| formula | symmetry | case | functional | remark | computed energy gap [eV] | measured |
|---|---|---|---|---|---|---|
| hexagonal NbB₂ | - | - | r²SCAN+rVV10 | - | 0.00 | band gap = 0 eV (AlB2 type, a metal, no gap) |
| InAl₂As₃ | P3m1 | on the lattice of GaAl2As3 | GW (G0W0@PBE) | - | 1.46 | - |
| YScN₂ | P3m1 | - | vdW-DF2 | doubtful: so small a gap may close between the k-points | 0.09 | - |
| Mg₂CdZn₂Se₅ | R3m | - | rSCAN | - | 1.64 | - |
| A15 Mo3Pt | Pm-3n | - | DFT (PBE) | - | 0.00 | band gap = 0 eV (A15, a metal, no gap) |
| Ta₂NbVO₁₀ | Pm | +2% biaxial strain in the (100) plane | DFT (r2SCAN) | - | 1.57 | - |
| Li₂BiNbO₆ | R3̄ | +1% biaxial strain in the (0001) plane | HSE06@PBE | - | 2.64 | - |
| ZrBr | R3̄m | - | PBE+D2 | - | 0.00 | - |
| Ge₂SbAsTe₅ | P3m1 | -1.6% uniaxial strain along [1-100] | HSE06@PBE | doubtful: the step to a band edge, which was taken from another method's bands, may not hold here | 0.30 | - |
| SnGe2SiO8 | P-1 | +2% biaxial strain in the (001) plane | HSE06@PBE | - | 3.42 | - |
| Zr5TaC4 | P3m1 | at 1.5 GPa | DFT (PBE) | - | 0.00 | - |
| SnGe₇SSe₇ | Pm | - | DFT (r2SCAN) | - | 0.92 | - |
| ordered Sc₀.₇₅In₀.₂₅N | Pm3̄m | - | WC | - | 0.36 | - |
| molybdomenite (PbSeO₃) | - | -1.6% biaxial strain in the (001) plane | HSE06@PBE | - | 3.93 | unstrained PbSeO3 (P21/m): band gap = 3.17 eV |
| ε-Ag₃Sn | Pmmn | - | PBEsol+SOC | - | 0.00 | band gap = 0 eV (a metal, no gap) |
| TaNb₂WC₂ | P3m1 | P3m1 order with 40% unlike pairs | DFT (PBE) | - | 0.00 | - |
| SnSSe | - | 2D form, +1.5% uniaxial strain in its plane, at right angles to a shortest lattice vector, other dimensions held | HSE06@PBE | - | 1.61 | - |
| ordered Sb₂Te₀.₅Se₀.₅ | P3̄m1 | +2.25% uniaxial strain along [0001] | DFT (PBEsol) | - | 0.00 | - |
| LaGeAlTiO6 | F-43m | on the lattice of LaSnAlTiO6 | DFT (PBEsol) | - | 2.47 | - |
| ordered MgS₀.₅Se₀.₅ | P4̄m2 | +0.5% uniaxial strain along [110] | GLLB-SC | - | 5.38 | - |
| YLuSi2O7 | C2/m | -1.5% biaxial strain in the (100) plane, other dimensions held | DFT (LDA) | - | 4.72 | - |
| HfSiSe | P4/nmm | - | hybrid DFT (HSE06) | - | 0.00 | - |
| GeSb₂Se₄ | - | 2D form | HSEsol | - | 0.22 | - |
| In₂ZnF₄ | I4/mmm | - | DFT (r2SCAN) | doubtful | 2.86 | - |
| NiCoAl₂ | P4/mmm | - | DFT (r2SCAN) | - | 0.00 | - |
| Mo₂TiSe₆ | P3̄m1 | - | DFT (LDA) | - | 0.00 | - |
| cubic BP | - | - | vdW-DF2 | - | 1.74 | band gap = 2.0 eV (298 K) |
| LiBr | - | 2D form, +0.8% biaxial strain in its plane | HSE06@PBE | - | 6.41 | - |
| InGaSe₃ | R3̄c | - | DFT (PBEsol) | - | 0.00 | - |
| MoSe2 | - | sheet, +3% biaxial strain in its plane | hybrid DFT (HSE06) | - | 0.00 | - |
| AlHfN2F | P-6m2 | - | MS2 | - | 2.08 | - |
| HfCo₂PtSi₄ | Pm | - | DFT (PBE) | - | 0.00 | - |